Compound; Symmetry; Case; Theory; Remark; Surface energy per unit area [J/m^2]
Ti2Ni-type Mg2Pd(331) surface; -; -; r²SCAN; -; 1.1
FeIn3(112) surface; P4_2/mnm; -; r²SCAN+rVV10; -; 1.0
Sc2HfSe4; Cmmm; (201) surface; GGA-PBEsol; -; 0.5
CsCl-type IrGa(211) surface; -; -; r²SCAN; -; 1.4
TaBe(041) surface; Cmcm; -; r²SCAN; -; 3.2
D03 TaW3(111) surface; -; -; r²SCAN; -; 3.8
Mg2FeAlTi2(PO4)6; R3; (11-26) surface; r²SCAN+U; perhaps lowered by a distortion; 0.9
La3As4; I-43d; (100) surface; r²SCAN; perhaps lowered by a distortion; 0.5
ScRh2Tl(331) surface; Fm-3m; -; r²SCAN; -; 1.6
CdSnGeAsP(011) surface; P1; -; r²SCAN+rVV10; perhaps lowered by a distortion; 0.7
Th3Si2(211) surface; P4/mbm; -; r²SCAN; -; 1.4
pyrite-type PtAs2(201) surface; -; -; r²SCAN; may be polar; 1.5
Zr2GeTe(01-15) surface; R3m; -; r²SCAN; -; 1.0
MnGe2Se4(40-1) surface; C2/m; -; r²SCAN+rVV10; -; 0.2
Li3Nd3W2O12(100) surface; Ia-3d; -; r²SCAN; -; 1.4
CaSO4(100) surface; I4_1/amd; -; r²SCAN; -; 0.4